We ran r2SCAN+rVV10 on the (001) surface of Ca(H2PO4)2·H2O in P-1 (ending in H over H and O) and found that its work of cleavage is 51.2 meV/Å^2 and its directionally averaged tensile surface stress is 0.2 N/m. We ran r2SCAN+rVV10 on the (0001) surface of C in No. 194 (C termination above C and C) and found that its work of cleavage is 22.2 meV/Å^2 and its directionally averaged tensile surface stress is 0.0 N/m. We ran r2SCAN+rVV10 on the (100) surface of MnAsS₄ in No. 12 (2 S termination above MnAs) and found that its work of cleavage is 20.4 meV/Å^2 and its directionally averaged tensile surface stress is 0.1 N/m. When the (20-1) surface of Ta2RhS6 in C2/m (ending in S over 2 S) is calculated with r2SCAN+rVV10, the work of cleavage is 24.6 meV/Å^2 and the directionally averaged tensile surface stress is 0.1 N/m. We ran r2SCAN+rVV10 on the (0001) surface of Mn₃TeS₈ in No. 166 (4 S termination above Mn₃Te) and found that its work of cleavage is 20.6 meV/Å^2 and its directionally averaged tensile surface stress is 0.1 N/m. When the (001) surface of Ca₂Cu in No. 62 (Ca termination above Ca and Cu) is calculated with r2SCAN+rVV10, the work of cleavage is 63.2 meV/Å^2 and the directionally averaged tensile surface stress is 0.0 N/m.